First-principles data

## monoclinic Sc$_4$PAsBi$_2$ (space group P2/m, monoclinic)
rev-vdW-DF2 results
volume: 23.1 Å³ per atom

## tetragonal gold copper tin antimonide (Au$_2$Cu$_2$SnSb) (space group I4mm, tetragonal)
r²SCAN results
volume: 18.4 Å³ per atom

## AlScIn2N4 (space group Cmmm)
MACE-MPA-0 (machine-learned potential) results
volume: 11.5 Å³ per atom

## tetragonal barium mercury phosphide (Ba$_2$HgP$_2$) (space group I4/mmm, tetragonal)
SOGGA results
volume: 33.5 Å³ per atom

## tetragonal AgPN$_2$ (space group I-42d, tetragonal)
r²SCAN results
volume: 11.0 Å³ per atom

## cubic aluminum vanadium oxide (AlVO$_4$) (space group F-43m, cubic)
PET-MAD-S 1.6 (machine-learned potential) results
volume: 20.9 Å³ per atom

## orthorhombic SiSn (space group Pmma, orthorhombic), external pressure of 4 GPa
r2SCAN0 results
volume: 25.2 Å³ per atom

## tetragonal V-Pd compound V$_2$Pd$_3$ (space group I4/mmm, tetragonal)
LDA results
volume: 13.5 Å³ per atom